PET-OMat, harmonic, on a structure that the potential relaxed and DFT didn't run on monoclinic YMnBO₅ (C2/c, #15) finished: frequency of the softest zone-centre optic mode with a machine-learning interatomic potential (negative when imaginary) = -40 1/cm, highest Γ-point phonon frequency without LO-TO splitting (machine-learning potential) = 922 1/cm, lowest phonon frequency at cell-doubling wavevectors from a machine-learning potential (negative if imaginary) = -42 1/cm, most negative phonon frequency (MLIP, 0 if no imaginary modes) = -45 1/cm, highest phonon wavenumber calculated with a machine-learning force field = 949 1/cm
PET-MAD, harmonic, on a structure that the potential relaxed and DFT didn't run on orthorhombic Y₂Ge₃N₄ (Pma2, #28) finished: frequency of the softest zone-centre optic mode with a machine-learning interatomic potential (negative when imaginary) = 42 1/cm, highest Γ-point phonon frequency without LO-TO splitting (machine-learning potential) = 739 1/cm, lowest phonon frequency at cell-doubling wavevectors from a machine-learning potential (negative if imaginary) = 21 1/cm, most negative phonon frequency (MLIP, 0 if no imaginary modes) = 0 1/cm, highest phonon wavenumber calculated with a machine-learning force field = 739 1/cm, first moment of the normalised phonon DOS from a machine-learned potential = 337 1/cm
PET-MAD, harmonic, on a structure that the potential relaxed and DFT didn't run on orthorhombic Sr₄ZnO₅ (Pca2₁, #29) finished: frequency of the softest zone-centre optic mode with a machine-learning interatomic potential (negative when imaginary) = 22 1/cm, highest Γ-point phonon frequency without LO-TO splitting (machine-learning potential) = 610 1/cm, lowest phonon frequency at cell-doubling wavevectors from a machine-learning potential (negative if imaginary) = 11 1/cm, most negative phonon frequency (MLIP, 0 if no imaginary modes) = 0 1/cm, highest phonon wavenumber calculated with a machine-learning force field = 610 1/cm, first moment of the normalised phonon DOS from a machine-learned potential = 238 1/cm
PET-MAD, harmonic, on a structure that the potential relaxed and DFT didn't run on tetragonal BaZnTi₂N₄ (P4/nmm, #129) finished: frequency of the softest zone-centre optic mode with a machine-learning interatomic potential (negative when imaginary) = 65 1/cm, highest Γ-point phonon frequency without LO-TO splitting (machine-learning potential) = 755 1/cm, lowest phonon frequency at cell-doubling wavevectors from a machine-learning potential (negative if imaginary) = 35 1/cm, most negative phonon frequency (MLIP, 0 if no imaginary modes) = 0 1/cm, highest phonon wavenumber calculated with a machine-learning force field = 798 1/cm, first moment of the normalised phonon DOS from a machine-learned potential = 339 1/cm
PET-MAD, harmonic, on a structure that the potential relaxed and DFT didn't run on trigonal CdGaAsO (P3̄, #147) finished: frequency of the softest zone-centre optic mode with a machine-learning interatomic potential (negative when imaginary) = 31 1/cm, highest Γ-point phonon frequency without LO-TO splitting (machine-learning potential) = 734 1/cm, lowest phonon frequency at cell-doubling wavevectors from a machine-learning potential (negative if imaginary) = 15 1/cm, most negative phonon frequency (MLIP, 0 if no imaginary modes) = 0 1/cm, highest phonon wavenumber calculated with a machine-learning force field = 736 1/cm, first moment of the normalised phonon DOS from a machine-learned potential = 230 1/cm
PET-MAD, harmonic, on a structure that the potential relaxed and DFT didn't run on Cu4Si3 (R-3m) finished: frequency of the softest zone-centre optic mode with a machine-learning interatomic potential (negative when imaginary) = 7 1/cm, highest Γ-point phonon frequency without LO-TO splitting (machine-learning potential) = 503 1/cm, lowest phonon frequency at cell-doubling wavevectors from a machine-learning potential (negative if imaginary) = -56 1/cm, most negative phonon frequency (MLIP, 0 if no imaginary modes) = -56 1/cm, highest phonon wavenumber calculated with a machine-learning force field = 503 1/cm
PET-MAD, harmonic, on a structure that the potential relaxed and DFT didn't run on La2MgPtSe5 (P21) finished: frequency of the softest zone-centre optic mode with a machine-learning interatomic potential (negative when imaginary) = 12 1/cm, highest Γ-point phonon frequency without LO-TO splitting (machine-learning potential) = 348 1/cm, lowest phonon frequency at cell-doubling wavevectors from a machine-learning potential (negative if imaginary) = 6 1/cm, most negative phonon frequency (MLIP, 0 if no imaginary modes) = 0 1/cm, highest phonon wavenumber calculated with a machine-learning force field = 348 1/cm, first moment of the normalised phonon DOS from a machine-learned potential = 131 1/cm
PET-OMat, harmonic, on a structure that the potential relaxed and DFT didn't run on orthorhombic FeGeS₂ (C222, #21) finished: frequency of the softest zone-centre optic mode with a machine-learning interatomic potential (negative when imaginary) = 17 1/cm, highest Γ-point phonon frequency without LO-TO splitting (machine-learning potential) = 347 1/cm, lowest phonon frequency at cell-doubling wavevectors from a machine-learning potential (negative if imaginary) = 9 1/cm, most negative phonon frequency (MLIP, 0 if no imaginary modes) = 0 1/cm, highest phonon wavenumber calculated with a machine-learning force field = 352 1/cm, first moment of the normalised phonon DOS from a machine-learned potential = 194 1/cm
PET-OMat, harmonic, on a structure that the potential relaxed and DFT didn't run on monoclinic GdZrO₄ (C2/m, #12) finished: frequency of the softest zone-centre optic mode with a machine-learning interatomic potential (negative when imaginary) = 82 1/cm, highest Γ-point phonon frequency without LO-TO splitting (machine-learning potential) = 904 1/cm, lowest phonon frequency at cell-doubling wavevectors from a machine-learning potential (negative if imaginary) = 62 1/cm, most negative phonon frequency (MLIP, 0 if no imaginary modes) = 0 1/cm, highest phonon wavenumber calculated with a machine-learning force field = 904 1/cm, first moment of the normalised phonon DOS from a machine-learned potential = 331 1/cm
PET-MAD, harmonic, on a structure that the potential relaxed and DFT didn't run on trigonal MgBeTe₂ (P3, #143) finished: frequency of the softest zone-centre optic mode with a machine-learning interatomic potential (negative when imaginary) = 10 1/cm, highest Γ-point phonon frequency without LO-TO splitting (machine-learning potential) = 529 1/cm, lowest phonon frequency at cell-doubling wavevectors from a machine-learning potential (negative if imaginary) = 6 1/cm, most negative phonon frequency (MLIP, 0 if no imaginary modes) = 0 1/cm, highest phonon wavenumber calculated with a machine-learning force field = 533 1/cm, first moment of the normalised phonon DOS from a machine-learned potential = 212 1/cm
PET-MAD, harmonic, on a structure that the potential relaxed and DFT didn't run on monoclinic AgAuRu₂Se₅ (Pc, #7) finished: frequency of the softest zone-centre optic mode with a machine-learning interatomic potential (negative when imaginary) = 7 1/cm, highest Γ-point phonon frequency without LO-TO splitting (machine-learning potential) = 277 1/cm, lowest phonon frequency at cell-doubling wavevectors from a machine-learning potential (negative if imaginary) = -23 1/cm, most negative phonon frequency (MLIP, 0 if no imaginary modes) = -23 1/cm, highest phonon wavenumber calculated with a machine-learning force field = 277 1/cm
PET-OMat, harmonic, on a structure that the potential relaxed and DFT didn't run on Sr2Cu2IrO5 (Cmce) finished: frequency of the softest zone-centre optic mode with a machine-learning interatomic potential (negative when imaginary) = -43 1/cm, highest Γ-point phonon frequency without LO-TO splitting (machine-learning potential) = 677 1/cm, lowest phonon frequency at cell-doubling wavevectors from a machine-learning potential (negative if imaginary) = -42 1/cm, highest phonon wavenumber calculated with a machine-learning force field = 677 1/cm
PET-MAD, harmonic, on a structure that the potential relaxed and DFT didn't run on tetragonal Mg₂Ti₃ (P4/nmm, #129) finished: frequency of the softest zone-centre optic mode with a machine-learning interatomic potential (negative when imaginary) = 52 1/cm, highest Γ-point phonon frequency without LO-TO splitting (machine-learning potential) = 281 1/cm, lowest phonon frequency at cell-doubling wavevectors from a machine-learning potential (negative if imaginary) = 27 1/cm, most negative phonon frequency (MLIP, 0 if no imaginary modes) = 0 1/cm, highest phonon wavenumber calculated with a machine-learning force field = 313 1/cm, first moment of the normalised phonon DOS from a machine-learned potential = 200 1/cm
PET-MAD, harmonic, on a structure that the potential relaxed and DFT didn't run on rhombohedral BaGe₂NbN₅ (R3m, #160) finished: frequency of the softest zone-centre optic mode with a machine-learning interatomic potential (negative when imaginary) = 95 1/cm, highest Γ-point phonon frequency without LO-TO splitting (machine-learning potential) = 922 1/cm, lowest phonon frequency at cell-doubling wavevectors from a machine-learning potential (negative if imaginary) = 32 1/cm, most negative phonon frequency (MLIP, 0 if no imaginary modes) = 0 1/cm, highest phonon wavenumber calculated with a machine-learning force field = 948 1/cm, first moment of the normalised phonon DOS from a machine-learned potential = 394 1/cm
PET-MAD, harmonic, on a structure that the potential relaxed and DFT didn't run on rhombohedral YMgAuO₃ (R3m, #160) finished: frequency of the softest zone-centre optic mode with a machine-learning interatomic potential (negative when imaginary) = 79 1/cm, highest Γ-point phonon frequency without LO-TO splitting (machine-learning potential) = 666 1/cm, lowest phonon frequency at cell-doubling wavevectors from a machine-learning potential (negative if imaginary) = 31 1/cm, most negative phonon frequency (MLIP, 0 if no imaginary modes) = 0 1/cm, highest phonon wavenumber calculated with a machine-learning force field = 689 1/cm, first moment of the normalised phonon DOS from a machine-learned potential = 313 1/cm
PET-MAD, harmonic, on a structure that the potential relaxed and DFT didn't run on triclinic Ir₃BSb (P1̄, #2) finished: frequency of the softest zone-centre optic mode with a machine-learning interatomic potential (negative when imaginary) = 25 1/cm, highest Γ-point phonon frequency without LO-TO splitting (machine-learning potential) = 715 1/cm, lowest phonon frequency at cell-doubling wavevectors from a machine-learning potential (negative if imaginary) = 10 1/cm, most negative phonon frequency (MLIP, 0 if no imaginary modes) = 0 1/cm, highest phonon wavenumber calculated with a machine-learning force field = 715 1/cm, first moment of the normalised phonon DOS from a machine-learned potential = 224 1/cm